We ran HSE on a thin (110)-oriented layer of Ga1 Ni1 Sc2 (≈9-Å-thick layer with the outermost Ni substituted by Co, indices in the ordered crystal's lattice basis) and found that its calculated energy gap is 0.0 eV. When the (10-10) surface of Hf3IrAl3Si2 (P-62m) (17.0 Å film) is calculated with r²SCAN, the E_surf is 1.6 J/m2. When iodine-site tin (Sn_I) (site 2 of 2) in a sheet of I4 In1 Li1 O12 (1 in every 8 substituted) is calculated with r2SCAN+D3(BJ)-ATM (remark: doubtful), the E_vac − E_CBM is 6.0 eV. When Si4 Ta3 Ti1 (#36) is calculated with r²SCAN, the density of states within about 0.4 eV of the Fermi energy is 0.476 states/eV per atom and the energy of mixing ΔE_mix (reference states: TiSi and TaSi, both in space group Pnma) is -17.13 meV/atom. When a thin (111)-oriented layer of Cu2 P1 (approximately 12 Å thick) is calculated with DFT-LDA, the density of states within about 0.2 eV of the Fermi energy is 0.439 states/eV per atom. We ran r2SCAN-L on a neutral Sc-on-In antisite (site 1 of 2) in ScInGaN3 (C2) (36-atom cell, from the pure elements) (remark: doubtful: it includes the strain energy of another functional's geometry) and found that its defect formation energy is -4.3 eV. We ran HSE on a neutral interstitial copper atom (Cu_i) in Co1 O6 Ra1 Te1 (#149) (simulation box of 27 atoms) and found that its total magnetic moment per cell is 2 Bohr magnetons and its maximum atom-resolved spin moment is 0.552 Bohr magnetons. When Al1 Ca4 Sn3 (#140) is calculated with r²SCAN, the calculated energy gap is 0.0 eV. We ran r²SCAN on C2 S2 Y1 Zr3 (#156) and found that its ΔH_f is -1.6 eV/atom. We ran HISS on Ge1 Pt2 Y1 (#62) and found that its density of states within about 0.4 eV of the Fermi energy is 0.264 states/eV per atom. When Ag6 Mg1 Pd2 (0 0 1) (#12) (d_slab = 12.0 Å) is calculated with BLYP, the density of states within about 0.2 eV of the Fermi energy is 0.283 states/eV per atom. When gallium-site magnesium (Mg_Ga) in SC16 GaAs (#205) (1 in every 16 substituted) is calculated with MACE-MPA-0 (machine-learned potential), the ΔE_sub is -0.2 eV. When a neutral vacant zinc site (Vac_Zn) (5-fold site) in Au4 Ba2 Ga1 Zn3 (#115) (simulation box of 30 atoms) is calculated with r²SCAN, the mean radial displacement of the defect's first coordination shell (positive outward) is -0.116 Å and the largest atomic shift in the host crystal is 0.305 Å. We ran r²SCAN on iron-site molybdenum (Mo_Fe) (next to 4 Fe and 8 Ni) in Fe5 Ni2 Pd1 Pt2 (#99) (x_Mo = 20%) and found that its density of states within about 0.4 eV of the Fermi energy is 0.695 states/eV per atom, its spin polarization near E_F is -42.68 %, its total magnetic moment per cell is 14.79 Bohr magnetons and its maximum atom-resolved spin moment is 3.202 Bohr magnetons. We ran N12 on platinum-site silicon (Si_Pt) in Cu3Au-type PtCu3 (1 in every 8 substituted) and found that its ΔE_sub is -0.3 eV. We ran r2SCAN+rVV10+SOC on indium-site lead (Pb_In) (next to 9 In) in Co1 In8 (#157) (1 in every 24 substituted) and found that its ΔE_sub is 0.2 eV. We ran SevenNet-0 (machine-learned potential) on oxygen-site fluorine (F_O) (site 6 of 8) in Ge2 Hf1 O8 Sn1 (#6) (1 in every 32 substituted) and found that its ΔE_sub is -0.4 eV. We ran HSE on Pb substituting for In in Ca2Zn2In (P4/mbm) (1 in 6) and found that its density of states within about 0.4 eV of the Fermi energy is 0.490 states/eV per atom. We ran GGA-PBEsol on a neutral Te-on-Hg antisite (site 2 of 2) in Cd3Hg2Te5 (Cm) (30-atom cell, from the pure elements) and found that its defect formation energy is 1.6 eV. When a neutral interstitial helium atom (He_i) in durangite (NaAlAsO4F) (simulation box of 32 atoms) is calculated with HSE, the calculated largest gap near E_F is 5.995 eV and the calculated energy separation between the highest filled and lowest empty states is 5.995 eV. When Fe2 Si4 Zr3 (0 1 0) (#12) (d_slab = 7.8 Å) is calculated with r²SCAN, the mean distance to the closest neighbouring atom is 2.446 Å, the slab thickness between the outermost nuclei is 6.193 Å and the minimum interatomic distance is 2.276 Å. When Al2 Au1 Ga1 Y3 Zn2 (#38) is calculated with r²SCAN, the volume is 20 Å³ per atom. When Ca2 Cl5 Rb1 (#71) is calculated with PET-OMAD-S+D3(BJ) (machine-learned potential), the min. optical phonon freq. at Γ (imag. as negative) is 54.04 cm⁻¹. When Hf3 P4 Ti1 (11-20) (#156) (d_slab = 3.6 Å) is calculated with r²SCAN, the density of states within about 0.2 eV of the Fermi energy is 0.428 states/eV per atom. We ran r²SCAN on Cl3 Rb1 Sn1 (1 0 0) (#11) (d_slab = 22.0 Å) and found that its E_vac − E_CBM is 2.5 eV. When La4 Ni3 Pt1 (#25) is calculated with r²SCAN, the density of states within about 0.4 eV of the Fermi energy is 0.775 states/eV per atom, the Voigt–Reuss–Hill shear modulus is 15.32 GPa, the Young's modulus (Voigt–Reuss–Hill average) is 42.55 GPa, the Voigt-Reuss-Hill Poisson ratio ν_VRH is 0.389, the polycrystalline P-wave velocity is 3.199 km s⁻¹ and the polycrystalline transverse sound velocity is 1.366 km s⁻¹. When a neutral Si vacancy (site 2 of 3) in Ca2IrPt3Si4 (P-4m2) (30-atom cell) is calculated with HSE, the density of states within about 0.4 eV of the Fermi energy is 0.314 states/eV per atom. When B substituting for Cu in stannite Cu2CdSiTe4 (I-42m) (1 in 8) is calculated with OFR2 (remark: doubtful: it includes the strain energy of another functional's geometry), the ΔE_sub is 3.6 eV. When Au1 Ca3 Pd8 (#8) is calculated with GGA-PBEsol, the density of states within about 0.4 eV of the Fermi energy is 0.560 states/eV per atom. We ran TPSS on a sheet of Mg2Al2S2Se3 and found that its ionization potential (IP) is 4.9 eV. We ran MS-B86bl on germanium-site lead (Pb_Ge) (site 1 of 2) in Ba4 Ge2 O1 (#11) (1 in every 8 substituted) and found that its density of states within about 0.4 eV of the Fermi energy is 0.309 states/eV per atom. We ran optB88-vdW on a neutral Na vacancy (4-fold site) in Na2HOBr (P21/m) (30-atom cell, from the pure elements) (remark: doubtful: it includes the strain energy of another functional's geometry) and found that its defect formation energy is 4.1 eV.